GeInSbSe4 (R3m) / vdW-DF-C09 / E_form: -0.21 eV/atom
LiCd₂Ge (F-43m, No. 216) / DFT (PBE) / E_form: -0.05 eV/atom
Zr₂Ag (I4/mmm, No. 139) / DFT (LDA) / E_form: -0.14 eV/atom
Li₆CO (P-6m2, No. 187) / DFT (PBE) / E_form: -0.36 eV/atom
B₃As₃N₈ (Pm, No. 6) / PET-OMat-S (machine-learned potential) / E_form: 0.14 eV/atom
Sc2Ge2Te5 (P-3m1), P-3m1 order with 14% unlike pairs / rev-vdW-DF2 / E_form: -0.71 eV/atom
CaI₂ (Pnnm, No. 58) / DFT (PBEsol) / E_form: -1.80 eV/atom [expt.: CaI2 (CdI2 type, P-3m1): formation enthalpy -537 kJ/mol]
Fe₄O₃S₃ (R32, No. 155) / DFT (PBE) (remark: not the ground state) / E_form: -0.64 eV/atom